We ran r2SCAN, for the best-conducting or the mean polarisation on rhombohedral Zr2AsTe2 (R-3m, no. 166) (remark: above a zero of ε1 at 1.30 eV that is too damped to count) and found that its first plasmon energy Ep (best-conducting or mean polarisation) is 17.83 eV.

We ran PBE, for the best-conducting or the mean polarisation on tetragonal Mg4Cd2In2Te (I4/mmm, no. 139) (wavelength: 800, thickness: 10) and found that its first plasmon energy Ep (best-conducting or mean polarisation) is 11.26 eV.

When rhombohedral Sc2Cd6SnC (R3m, no. 160) (wavelength: 532, thickness: 10) is calculated with PBEsol, for the best-conducting or the mean polarisation, the first plasmon energy Ep (best-conducting or mean polarisation) is 10.38 eV.

We ran r2SCAN+rVV10, for the best-conducting or the mean polarisation on orthorhombic Ca2HgN (Cmcm, no. 63) and found that its first plasmon energy Ep (best-conducting or mean polarisation) is 2.13 eV.

When tetragonal CaMg2Cd2 (P4/mbm, no. 127) is calculated with r2SCAN, for the best-conducting or the mean polarisation, the first plasmon energy Ep (best-conducting or mean polarisation) is 9.48 eV.

We ran r2SCAN, for the best-conducting or the mean polarisation on B2 YTl and found that its first plasmon energy Ep (best-conducting or mean polarisation) is 10.87 eV.

We ran r2SCAN+rVV10, for the best-conducting or the mean polarisation on hexagonal copper(II) selenide and found that its first plasmon energy Ep (best-conducting or mean polarisation) is 1.61 eV.

We ran r2SCAN, for the best-conducting or the mean polarisation on CsCl-type MgAg and found that its first plasmon energy Ep (best-conducting or mean polarisation) is 8.05 eV.

When RuOsO2Br4 (C2/m) is calculated with r2SCAN, for the best-conducting or the mean polarisation, the first plasmon energy Ep (best-conducting or mean polarisation) is 3.94 eV.

We ran r2SCAN+rVV10, for the best-conducting or the mean polarisation on trigonal AgTe2 (P-3m1, no. 164) and found that its first plasmon energy Ep (best-conducting or mean polarisation) is 7.00 eV.

We ran r2SCAN, for the best-conducting or the mean polarisation on tetragonal ThNi2Si2 (I4/mmm, no. 139) (remark: above a zero of ε1 at 1.31 eV that is too damped to count) and found that its first plasmon energy Ep (best-conducting or mean polarisation) is 16.62 eV.

When hexagonal BaNb3O6 (P-62m, no. 189) is calculated with r2SCAN+rVV10, for the best-conducting or the mean polarisation, the first plasmon energy Ep (best-conducting or mean polarisation) is 0.91 eV.

When hexagonal BaAu2 (P6/mmm, no. 191) is calculated with r2SCAN, for the best-conducting or the mean polarisation, the first plasmon energy Ep (best-conducting or mean polarisation) is 7.18 eV.

We ran PBEsol, for the best-conducting or the mean polarisation on orthorhombic Rb3Au7 (Cmmm, no. 65) (wavelength: 633, thickness: 10) and found that its first plasmon energy Ep (best-conducting or mean polarisation) is 1.51 eV.

We ran r2SCAN+rVV10, for the best-conducting or the mean polarisation on LiIn3Bi (R3m) (remark: above a zero of ε1 at 0.76 eV that is too damped to count) and found that its first plasmon energy Ep (best-conducting or mean polarisation) is 11.45 eV.

When Sc2MgGaC (P4/mmm) is calculated with r2SCAN, for the best-conducting or the mean polarisation, the first plasmon energy Ep (best-conducting or mean polarisation) is 13.39 eV.

We ran r2SCAN, for the best-conducting or the mean polarisation on Y2Pt2Pb (P4/mbm) and found that its first plasmon energy Ep (best-conducting or mean polarisation) is 10.44 eV.

When SeI2Br (Imm2) (wavelength: 633, thickness: 10) is calculated with r2SCAN, for the best-conducting or the mean polarisation, the first plasmon energy Ep (best-conducting or mean polarisation) is 2.87 eV and the threshold energy for interband transitions to give ε″ = 1 (most conductive or averaged polarisation) is 1.84 eV.

We ran r2SCAN, for the best-conducting or the mean polarisation on cubic Li2InGe (Fm-3m, no. 225) and found that its first plasmon energy Ep (best-conducting or mean polarisation) is 12.86 eV.

When trigonal SrPb2Sn (P3m1, no. 156) is calculated with r2SCAN, for the best-conducting or the mean polarisation (remark: above a zero of ε1 at 0.38 eV that is too damped to count), the first plasmon energy Ep (best-conducting or mean polarisation) is 12.23 eV.

When orthorhombic Li4Y3Ge4 (Immm, no. 71) is calculated with r2SCAN, for the best-conducting or the mean polarisation, the first plasmon energy Ep (best-conducting or mean polarisation) is 14.76 eV.

When tetragonal Li2MgIn2 (P4/mbm, no. 127) is calculated with r2SCAN, for the best-conducting or the mean polarisation, the first plasmon energy Ep (best-conducting or mean polarisation) is 11.35 eV.

We ran r2SCAN, for the best-conducting or the mean polarisation on hexagonal YN6 (P63/m, no. 176) (remark: above a zero of ε1 at 0.39 eV that is too damped to count) and found that its first plasmon energy Ep (best-conducting or mean polarisation) is 1.67 eV.

We ran r2SCAN+rVV10, for the best-conducting or the mean polarisation on tetragonal SrCdBi2 (I4/mmm, no. 139) (remark: above a zero of ε1 at 1.51 eV that is too damped to count) and found that its first plasmon energy Ep (best-conducting or mean polarisation) is 11.95 eV.